{"compound": "bare NiAl(110)", "system": "C atom (bonded to H and 2 C; one of 4 alike) of intact adsorbed benzotriazole, coverage 1.08 per nm²", "method": "r²SCAN ΔSCF on r²SCAN+rVV10 geometries", "remark": "its lab check passed, but had no case like this", "core-level C 1s binding energy (from the Fermi level, calibrated to one measured line) [eV]": 284.53}
{"compound": "the gas-phase reaction HfI4 + cyclo[OSiH2OSiH2OSiH2OSiH2] → Hf(OSiH2OSiH2OSiH2OSiH2I)I3", "system": "second reactant: a molecular model of a siloxane ring of four Si; surface modeled: silica", "method": "ωB97M-V//ωB97X-D3(BJ)", "remark": "not checked against measurements; another of the model's groups binds in the highest saddle, which may lie too low", "activation enthalpy at 298 K (from separated reactants, singlet path) [kJ/mol]": 30.1}